First-principles data

Compound	System	Theory	Remark	Result
a-InGaZnO (In:Ga:Zn = 5:1:6)	Zn atom (bonded to 4 O; 2.54 Å from the defect) at an O vacancy holding two H (charge +2; as one H on metal and a hydroxyl; the missing O was bonded to 2 In and 1 Ga; nearest metals Ga at 1.8 Å, In at 2.3 Å, In at 2.4 Å, Zn at 3.4 Å and Zn at 3.7 Å)	LAK on r2SCAN geometries	such values missed their lab check; a learned potential made the glass	⁶⁷Zn quadrupole coupling constant (C_Q) -10.5 MHz
a-InGaZnO (In:Ga:Zn = 1:3:6)	Zn atom (bonded to 4 O; to 3 O without the defect; 2.56 Å from the defect) at interstitial H (charge -1; as a hydroxyl; nearest metals Zn at 2.6 Å, Zn at 2.6 Å, Zn at 2.6 Å, Ga at 2.7 Å and Zn at 2.7 Å)	r2SCAN meta-GGA	such values missed their lab check; a learned potential made the glass; metals trap two of the electrons, and in HSE06 such forms are almost never as stable as charge +1; includes a lasting rearrangement of the glass	⁶⁷Zn quadrupole coupling constant (C_Q) 18.4 MHz; quadrupolar asymmetry parameter ηQ 0.36
amorphous Ga-Zn oxide (Ga:Zn = 5:1)	Zn atom (bonded to 4 O at 1.93 to 2.05 Å), defect-free, quenched sample 4	LAK on r2SCAN geometries	such values missed their lab check; a learned potential made the glass	⁶⁷Zn quadrupole coupling constant (C_Q) -9.7 MHz
amorphous In-Zn-O with In:Zn = 1:5	Zn atom (bonded to 3 O and 1 H; to 4 O without the defect; 1.78 Å from the defect) at an O vacancy holding one H (charge +1; as H on metal; the missing O was bonded to 4 Zn; nearest metals Zn at 1.9 Å, Zn at 2.0 Å, Zn at 2.0 Å, Zn at 2.6 Å and In at 3.0 Å)	r2SCAN meta-GGA	such values missed their lab check; a learned potential made the glass	⁶⁷Zn quadrupole coupling constant (C_Q) -26.6 MHz; quadrupolar asymmetry parameter ηQ 0.63